First-principles data

CaCd3, (111) film, about 13 Å thick, with Y for the outermost Ca | WC (remark: doubtful) | electronic density of states near the Fermi level (within about 0.2 eV) 0.629 states/eV per atom
orthorhombic Al₂Cu (Pmmm), (110) surface plane, 4.3 Å thick film | MS2 | electronic density of states near the Fermi level (within about 0.2 eV) 0.486 states/eV per atom
monoclinic TiMoPt₂Ni₂ (Cm), (010) surface plane, 5.5 Å thick film | r2SCAN | electronic density of states near the Fermi level (within about 0.2 eV) 0.875 states/eV per atom
tetragonal SrZn₂Ag (P4/mmm) | PBE | electronic density of states near the Fermi level (within about 0.2 eV) 0.530 states/eV per atom | Fermi velocity averaged over the Fermi surface 5.150 10⁵ m/s
W3Mo2Si10 (Fmmm), (010) surface, 7.8 Å film | r2SCAN (remark: doubtful) | electronic density of states near the Fermi level (within about 0.2 eV) 0.459 states/eV per atom
monoclinic MnFeB₈ (P2/m), (110) surface plane, 5.0 Å thick film | PBE | electronic density of states near the Fermi level (within about 0.2 eV) 0.206 states/eV per atom | degree of spin polarisation around E_F 1.49 % | maximum spin magnetic moment on a single atom 0.520 μ_B
tetragonal MnAuZn₂ (P4/mmm), (110) surface plane, 7.8 Å thick film | LDA | electronic density of states near the Fermi level (within about 0.2 eV) 0.589 states/eV per atom | degree of spin polarisation around E_F -37.72 % | maximum spin magnetic moment on a single atom 3.527 μ_B
hcp Rh (P63/mmc), (10-11) surface, 8.3 Å film | PBE | electronic density of states near the Fermi level (within about 0.2 eV) 1.836 states/eV per atom
cubic In (Im3̄m) | optB88-vdW | electronic density of states near the Fermi level (within about 0.2 eV) 0.483 states/eV per atom | Fermi velocity averaged over the Fermi surface 13.90 10⁵ m/s
rhombohedral CdNiSe₂ (R3m), (112̄0) surface plane, 4.1 Å thick film | r2SCAN | electronic density of states near the Fermi level (within about 0.2 eV) 0.450 states/eV per atom | degree of spin polarisation around E_F -6.48 % | maximum spin magnetic moment on a single atom 0.747 μ_B
tetragonal RuCuAl₄ (I422), (100) surface plane, 11.9 Å thick film | LDA | electronic density of states near the Fermi level (within about 0.2 eV) 0.469 states/eV per atom
ε-TaN (P6̄2m), (101̄0) surface plane, 12.0 Å thick film | PBEsol | electronic density of states near the Fermi level (within about 0.2 eV) 0.340 states/eV per atom
LuAuGe (P63mc), (11-20) surface, 8.7 Å film | LDA (remark: doubtful) | electronic density of states near the Fermi level (within about 0.2 eV) 0.312 states/eV per atom
β-FeB (Pnma), (001) surface plane, 7.9 Å thick film | PBEsol | electronic density of states near the Fermi level (within about 0.2 eV) 0.666 states/eV per atom | degree of spin polarisation around E_F -43.13 % | maximum spin magnetic moment on a single atom 1.852 μ_B
NiAl4 (I4/m), (001) surface, 7.7 Å film | revPBE (remark: doubtful) | electronic density of states near the Fermi level (within about 0.2 eV) 0.281 states/eV per atom
NiAl (Pmmn), (001) surface, 10.2 Å film | PW91 | electronic density of states near the Fermi level (within about 0.2 eV) 0.583 states/eV per atom